## ZnIn4P4S (R3m)
HSE06 results
min[E_CB2(k) − E_CB1(k)] for k near the CBM (HSE06, up to 5 eV): 0.67 eV

## monoclinic tin sulfide (Sn3S4) (C2/m)
HSE06 results
min[E_CB2(k) − E_CB1(k)] for k near the CBM (HSE06, up to 5 eV): 1.94 eV
larger of the average electron and hole effective masses in HSE06: 0.40 m_0

## orthorhombic ZnSnN2 (Pna21)
HSE06 results
min[E_CB2(k) − E_CB1(k)] for k near the CBM (HSE06, up to 5 eV): 2.73 eV

## tetragonal Zn2GeSiP4 (I-4), carriers: electrons
HSE06 results
min[E_CB2(k) − E_CB1(k)] for k near the CBM (HSE06, up to 5 eV): 0.27 eV

## triclinic SnIn5Sb3Te (P1)
HSE06 results
min[E_CB2(k) − E_CB1(k)] for k near the CBM (HSE06, up to 5 eV): 2.54 eV

## trigonal SnTl2P2S6 (P-3m1)
HSE06 results
min[E_CB2(k) − E_CB1(k)] for k near the CBM (HSE06, up to 5 eV): 1.46 eV
larger of the average electron and hole effective masses in HSE06: 0.662 m_0

## orthorhombic barium silver tin sulfide (BaAg2SnS4) (I222)
HSE06 results
min[E_CB2(k) − E_CB1(k)] for k near the CBM (HSE06, up to 5 eV): 1.58 eV

## orthorhombic thallium indium gallium telluride (TlIn2GaTe4) (I222)
HSE06 results
min[E_CB2(k) − E_CB1(k)] for k near the CBM (HSE06, up to 5 eV): 0.81 eV

## tetragonal silver zinc gallium sulfide (AgZn2GaS4) (I-42m)
HSE06 results
min[E_CB2(k) − E_CB1(k)] for k near the CBM (HSE06, up to 5 eV): 1.33 eV

## monoclinic Cu2SiTe3 (Cc)
HSE06 results
min[E_CB2(k) − E_CB1(k)] for k near the CBM (HSE06, up to 5 eV): 0.14 eV

## trigonal ZrGe2O6 (P-31m)
HSE06 results
min[E_CB2(k) − E_CB1(k)] for k near the CBM (HSE06, up to 5 eV): 0.03 eV

## pyroxene-type GaBiO3
HSE06 results
min[E_CB2(k) − E_CB1(k)] for k near the CBM (HSE06, up to 5 eV): 1.47 eV